Computed values

Crystal; Space group; System; Method; Remark; Result; measured
Al2VO4; P-3m1; -; r2SCAN+U; -; "maximum local magnetic moment 2.07 Bohr magnetons; magnetic polarization J 0.00 T; energy of the lowest non-ferromagnetic order relative to the ferromagnetic state -312 meV per magnetic atom"; -
rhombohedral perovskite lanthanum chromium oxide; -; -; r2SCAN+U; -; "calculated density 6.75 g/cm³; decomposition energy (negative if stable) -125 meV atom⁻¹"; LaCrO3 (perovskite, Pnma): density 6.74 g/cm³
Er2Fe6Co6P7; P-6; -; r²SCAN; not an altermagnet; "degree of spin polarisation of a current flowing in the best direction 0.00 %; maximum altermagnetic spin splitting 0.00 eV; mean altermagnetic spin-splitting energy ⟨ΔE⟩ 0.000 eV"; -
Hf2Ni9Sn; P-3m1; -; GGA-PBEsol; -; heat of formation -0.42 eV/atom; -
Rb3Fe2GaO6; P21; -; r²SCAN; -; "maximum local magnetic moment 3.57 Bohr magnetons; magnetic polarization J 0.00 T; energy of the lowest non-ferromagnetic order relative to the ferromagnetic state -417 meV per magnetic atom"; -
MnGaAs2; I-42d; (100)-oriented surface; r²SCAN; -; surface formation energy 0.70 J/m2; -
calcium acetylide-II; -; -; diffusion Monte Carlo on cohesion (with LDA's fixed nodes); -; DMC atomization energy per atom 5.88 eV/atom; -
NaPb2O4; R-3m; -; r²SCAN; -; "calculated density 7.26 g/cm³; decomposition energy (negative if stable) 51 meV atom⁻¹; cohesive energy per atom 3.77 eV/atom"; -
Cu2TiO4; Imma; -; r²SCAN; -; magnetic moment 0.29 μB per atom; -
TiNbVSn; Pmmm; -; r²SCAN; -; magnetic moment 0.00 μB per atom; -
BeInAlSiN4; Pc; -; HSE; -; magnetic moment 0.00 μB per atom; -
Be2IrO4; I-42d; -; r²SCAN; -; "calculated density 6.18 g/cm³; decomposition energy (negative if stable) 327 meV atom⁻¹; cohesive energy per atom 5.51 eV/atom"; -
antimony(III) sulfide; Pnma; -; HSE06+D3; -; "calculated direct gap Eg^dir 1.69 eV; calculated density 4.91 g/cm³; decomposition energy (negative if stable) -82 meV atom⁻¹"; smallest direct gap 1.72 eV (single crystal, optical absorption), density 4.64 g/cm³ (288 to 298 K)
Sr2NiO4; I4/mmm; -; r²SCAN; the magnetic order is undecided; magnetic moment 0.09 μB per atom; -
Ba2SmMgN3; P21; -; r²SCAN; -; heat of formation -0.94 eV/atom; -
NbNi3Se5; P21/m; -; r2SCAN+rVV10; -; heat of formation -0.56 eV/atom; -